NiAs-type platinum monobismuthide; r2SCAN+rVV10; net moment 0.0 μB per atom
B33 HfPt in Cmcm; DFT-PBE; net moment 0.0 μB per atom
Cs₃Hg₂F₇ in I4/mmm; DFT-r2SCAN; net moment 0.0 μB per atom
hafnium silicon telluride in P4/nmm; r2SCAN+rVV10; net moment 0.0 μB per atom